r2SCAN+rVV10 run on a free-standing (111) film of 5 cation layers cut from polar orthorhombic (Pca21) Hf0.5Zr0.5O2, polar axis c, Hf and Zr in alternate planes, at +3% biaxial strain, with 1 × (OH⁻ added on the positive face and H⁺ added on the negative face) per 48 Å² cell (remark: not checked against measurements; sensitive to the arrangement of H) finished: E_vac(P+ face) − E_vac(P− face) = 0.93 eV, change in ionization potential relative to the bare film (from the bulk VBM, averaged over both surfaces) = -0.44 eV
r2SCAN on r2SCAN+rVV10 geometries run on a free-standing (101) film of 8 cation layers cut from polar orthorhombic (Pca21) ZrO2, polar axis c, at -1.5% biaxial strain, with 1 × (OH⁻ added on the positive face and H⁺ added on the negative face) per 36 Å² cell (remark: not checked against measurements; sensitive to the arrangement of H) finished: E_vac(P+ face) − E_vac(P− face) = -0.02 eV
LDA on r2SCAN+rVV10 geometries run on vacuum-separated HfO2 (001) slab containing 12 cation planes and constructed from the non-centrosymmetric orthorhombic structure (space group Pca2_1), polar axis c, with 1 × (OH⁻ added on the positive face and H⁺ added on the negative face) per 26 Å² cell (remark: not checked against measurements; sensitive to the arrangement of H) finished: E_vac(P+ face) − E_vac(P− face) = 0.54 eV